Calculated properties

Compound; Symmetry; Case; Method; Result
orthorhombic Sc2CoSn6; Cmmm; (010) slab; RPBE; E_ads(H) from RPBE 0.24 eV
tetragonal MnZnGe; P4/nmm; (100) slab, slab: large; RPBE; "E_ads(H) from RPBE -0.11 eV; E_ads(N) from RPBE 0.01 eV; RPBE adsorption energy of H relative to that of N -0.123 eV"
orthorhombic ZrZn2Ge2; Cmcm; (151) slab; RPBE; E_ads(H) from RPBE 0.04 eV
Rh7Sn3; C2/m; -; RPBE; "E_ads(H) from RPBE -0.46 eV; RPBE Ead(OH) 0.55 eV"
Ti7Sn4; R-3m; (02-21) surface; RPBE; "E_ads(H) from RPBE -1.13 eV; RPBE Ead(OH) -1.99 eV; difference in adsorption energy (H minus OH) calculated with the RPBE functional 0.86 eV"
tetragonal MnRh4In3; P4/mmm; (100) slab; RPBE; "E_ads(H) from RPBE -0.54 eV; RPBE Ead(OH) -0.04 eV; difference in adsorption energy (H minus OH) calculated with the RPBE functional -0.50 eV"
tetragonal Ru2TaIn; P4/mmm; (001) slab; RPBE; E_ads(H) from RPBE -0.42 eV
Co4Ir; I4/m; (121) surface; RPBE; "E_ads(H) from RPBE -0.40 eV; RPBE Ead(OH) -0.05 eV; difference in adsorption energy (H minus OH) calculated with the RPBE functional -0.36 eV"